First-principles data

| crystal | space group | system | functional | remark | result |
|---|---|---|---|---|---|
| Fe4Al3 | I4/mmm | - | r2SCAN | without LO-TO splitting | highest Γ-point phonon frequency 372 cm^-1 |
| Al$_2$AuNb | P4/mmm | - | rev-vdW-DF2 | - | calculated band gap 0.00 eV |
| InScGaN$_3$ | P2/m | - | r2SCAN | - | m$_h$* (harmonic average over directions) 0.468 m₀ |
| Mg3CdTe4 | P-43m | - | PBEsol | - | formation enthalpy -0.71 eV atom⁻¹ |
| Hf2TiN | P63/mmc | - | LDA | - | D(E) averaged from about 0.2 eV below to about 0.2 eV above E$_F$ 0.902 states/eV per atom |
| Si6Sn2CGe3 | Fmm2 | - | GFN1-xTB (tight binding) | - | G$_{Hill}$ 29.33 GPa; Hill Young's modulus E$_H$ 78.37 GPa; highest zone-center phonon frequency of the computed cell 566.9 cm^-1; enthalpy of mixing ΔH$_{mix}$ from the Fmm2 end members Si$_2$CGe and Si$_2$SnGe 8.576 meV atom⁻¹; ν$_{VRH}$ 0.336; longitudinal acoustic velocity (polycrystalline average) 5.491 km/s |
| Ba2SrRuO6 | I4/m | -0.5% biaxial strain in the (001) plane | HSE06 | not the ground state | cell volume per atom 15.3 Å³/atom |
| Pt$_2$NaS$_3$ | R$\bar{3}$m | - | PET-OMAD-S+D3(BJ) (machine-learned potential) | - | elastic constant C$_{44}$ 14.60 GPa; ν$_{VRH}$ 0.300; longitudinal acoustic velocity (polycrystalline average) 3.309 km/s; speed of sound (shear waves, polycrystal) 1.769 km/s; Debye temperature from elastic wave velocities 221.5 K |